PET-OMat-S (machine-learned potential) gives the v_Al^× defect (site 2 of 3) in trigonal ordered Ga0.5Al0.5As (P3m1) (36-atom host supercell, chemical potentials taken from the elemental phases) a defect formation energy of 3.62 eV.

DFT-LDA predicts that Ru substituting for Ge in MgGeAs2 (I-42d) (1 in 8) (remark: doubtful: it includes the strain energy of another functional's geometry) has a ΔE_sub of 1.62 eV.

In the lab, LiCl (NaCl structure, Fm-3m) shows a band gap of 9.4 eV. DD-r2SCANH gives LiCl (P63/mmc) a calculated largest eigenvalue gap in the neighborhood of the Fermi level of 9.785 eV and a calculated energy gap between occupied and unoccupied states of 9.785 eV.

r2SCAN+rVV10+SOC gives the (010) facet of monoclinic TlInTiF6 (Cm) (slab thickness = 6.0 Å) (remark: doubtful: it includes the strain energy of another functional's geometry) an E_surf of 0.22 J/m².

r²SCAN predicts that HfW2TiSi4 (Pm) has a unit-cell parameter a of 4.878 Å, a unit-cell parameter b of 4.016 Å and a c-axis length of 6.132 Å.

GGA-PBEsol predicts that the (010) facet of orthorhombic Mg2Ir2Al (Immm) (slab thickness = 5.6 Å) (remark: doubtful) has a near-Fermi-level density of states (DOS, window half-width ≈ 0.2 eV) of 0.376 states/eV per atom.

r²SCAN predicts that the (0001) facet of trigonal Mg3Pd4Al2 (P-3m1) (slab thickness = 8.4 Å) has an E_surf of 0.91 J/m².

HSE predicts that Ta4Nb4Cr12CoNi3 (C2/m) (remark: doubtful: it includes the strain energy of another functional's geometry) has a formation energy of 0.54 eV per atom.